First-principles data

When Ti3Mo2Cu [P4/mmm] is calculated with PET-OMat-S (machine-learned potential), the formation energy per atom is -0.10 eV per atom. We ran GGA-PBEsol on CaZrO3 [R3c] and found that its C13 is 97.91 GPa, its C33 is 198.4 GPa, its C44 is 75.70 GPa, its Poisson's ratio (Hill) is 0.289, its polycrystalline longitudinal sound velocity is 7.467 km s⁻¹ and its shear sound speed (polycrystalline) is 4.068 km s⁻¹. We ran r²SCAN on CaFeOS [P21, monoclinic] and found that its formation energy per atom is -1.91 eV per atom. When MgC2 (magnesium carbide) [P42/mnm, tetragonal] is calculated with rVV10 (remark: without LO-TO splitting), the top zone-centre optical mode is 1926 cm⁻¹.